DFT results

Co3IrN (space group Pm-3m)
functional: r²SCAN
spin polarisation P of the electric current: -23 %
lowest Drude plasma frequency in any crystal direction: 4.67 eV
highest Drude plasma frequency along any direction: 4.67 eV
electron mean free path–resistivity product λρ_0: 7.8 10⁻¹⁶ Ω m²
(ρλ)_min (best transport axis): 7.8 10⁻¹⁶ Ω m²
worst-axis ρλ product: 7.8 10⁻¹⁶ Ω m²

LaFe2P2 (space group I4/mmm)
functional: r²SCAN
spin polarisation P of the electric current: 0.0 %
lowest Drude plasma frequency in any crystal direction: 1.98 eV
highest Drude plasma frequency along any direction: 2.13 eV
electron mean free path–resistivity product λρ_0: 31.5 10⁻¹⁶ Ω m²
(ρλ)_min (best transport axis): 31.4 10⁻¹⁶ Ω m²
worst-axis ρλ product: 31.6 10⁻¹⁶ Ω m²

L12 Fe3Ni (space group Pm-3m)
functional: r²SCAN
spin polarisation P of the electric current: 56 %
lowest Drude plasma frequency in any crystal direction: 7.14 eV
highest Drude plasma frequency along any direction: 7.14 eV
electron mean free path–resistivity product λρ_0: 6.7 10⁻¹⁶ Ω m²
(ρλ)_min (best transport axis): 6.7 10⁻¹⁶ Ω m²
worst-axis ρλ product: 6.7 10⁻¹⁶ Ω m²

Fe3Pt2Ga (space group Cmmm)
functional: r²SCAN+rVV10
spin polarisation P of the electric current: 48 %
r.m.s. velocity on the Fermi surface: 4.80 10⁵ m/s
lowest Drude plasma frequency in any crystal direction: 4.40 eV
electron mean free path–resistivity product λρ_0: 11.9 10⁻¹⁶ Ω m²
(ρλ)_min (best transport axis): 9.9 10⁻¹⁶ Ω m²
worst-axis ρλ product: 14.4 10⁻¹⁶ Ω m²

ThMn2Al3 (space group P6/mmm)
functional: r²SCAN
spin polarisation P of the electric current: 22 %
lowest Drude plasma frequency in any crystal direction: 3.74 eV
highest Drude plasma frequency along any direction: 4.36 eV
electron mean free path–resistivity product λρ_0: 15.9 10⁻¹⁶ Ω m²
(ρλ)_min (best transport axis): 14.9 10⁻¹⁶ Ω m²
worst-axis ρλ product: 18.6 10⁻¹⁶ Ω m²

LiMnSe2 (space group P-3m1)
functional: r²SCAN
spin polarisation P of the electric current: 100 %
lowest Drude plasma frequency in any crystal direction: 2.65 eV
highest Drude plasma frequency along any direction: 2.76 eV
electron mean free path–resistivity product λρ_0: 25.7 10⁻¹⁶ Ω m²
(ρλ)_min (best transport axis): 23.3 10⁻¹⁶ Ω m²
worst-axis ρλ product: 27.0 10⁻¹⁶ Ω m²

TaFe2 (space group I4/mmm)
functional: r²SCAN
spin polarisation P of the electric current: 13 %
lowest Drude plasma frequency in any crystal direction: 4.69 eV
highest Drude plasma frequency along any direction: 4.90 eV
electron mean free path–resistivity product λρ_0: 12.1 10⁻¹⁶ Ω m²
(ρλ)_min (best transport axis): 11.9 10⁻¹⁶ Ω m²
worst-axis ρλ product: 12.5 10⁻¹⁶ Ω m²

Ta2Mn3OsC (space group P4/mmm)
functional: r²SCAN
spin polarisation P of the electric current: -30 %
lowest Drude plasma frequency in any crystal direction: 2.51 eV
highest Drude plasma frequency along any direction: 4.29 eV
electron mean free path–resistivity product λρ_0: 14.9 10⁻¹⁶ Ω m²
(ρλ)_min (best transport axis): 11.6 10⁻¹⁶ Ω m²
worst-axis ρλ product: 34.4 10⁻¹⁶ Ω m²

Fe2RhPd (space group I4/mmm)
functional: r²SCAN
spin polarisation P of the electric current: 0.0 %
lowest Drude plasma frequency in any crystal direction: 2.90 eV
highest Drude plasma frequency along any direction: 3.46 eV
electron mean free path–resistivity product λρ_0: 13.2 10⁻¹⁶ Ω m²
(ρλ)_min (best transport axis): 11.4 10⁻¹⁶ Ω m²
worst-axis ρλ product: 19.0 10⁻¹⁶ Ω m²

Ni3AgN (space group Pm-3m)
functional: r²SCAN
spin polarisation P of the electric current: 2 %
lowest Drude plasma frequency in any crystal direction: 3.62 eV
highest Drude plasma frequency along any direction: 3.62 eV
electron mean free path–resistivity product λρ_0: 12.0 10⁻¹⁶ Ω m²
(ρλ)_min (best transport axis): 12.0 10⁻¹⁶ Ω m²
worst-axis ρλ product: 12.0 10⁻¹⁶ Ω m²

VMnGe (space group F-43m)
functional: r²SCAN
spin polarisation P of the electric current: -8 %
lowest Drude plasma frequency in any crystal direction: 4.12 eV
highest Drude plasma frequency along any direction: 4.12 eV
electron mean free path–resistivity product λρ_0: 13.1 10⁻¹⁶ Ω m²
(ρλ)_min (best transport axis): 13.1 10⁻¹⁶ Ω m²
worst-axis ρλ product: 13.1 10⁻¹⁶ Ω m²

monoclinic iron monogermanide
functional: r²SCAN
spin polarisation P of the electric current: 40 %
lowest Drude plasma frequency in any crystal direction: 3.10 eV
highest Drude plasma frequency along any direction: 5.77 eV
electron mean free path–resistivity product λρ_0: 13.5 10⁻¹⁶ Ω m²
(ρλ)_min (best transport axis): 8.6 10⁻¹⁶ Ω m²
worst-axis ρλ product: 28.6 10⁻¹⁶ Ω m²

allabogdanite (diiron phosphide)
functional: r²SCAN
spin polarisation P of the electric current: 36 %
lowest Drude plasma frequency in any crystal direction: 1.52 eV
highest Drude plasma frequency along any direction: 1.57 eV
electron mean free path–resistivity product λρ_0: 51.0 10⁻¹⁶ Ω m²
(ρλ)_min (best transport axis): 48.6 10⁻¹⁶ Ω m²
worst-axis ρλ product: 55.0 10⁻¹⁶ Ω m²